compound; system; functional; remark; quadrupole coupling constant C_Q of ¹¹⁵In [MHz]
amorphous form of InGaZnO4; "In atom (bonded to 6 O; 2.81 Å from the defect) at interstitial H (charge -1; as H on metal; nearest metals Ga at 1.6 Å, In at 2.5 Å, In at 2.8 Å, In at 3.1 Å and Ga at 3.2 Å)"; LAK on r²SCAN geometries; "such values missed their lab check, which had only other elements; a learned potential made the glass; usually not the lowest form at this charge"; 169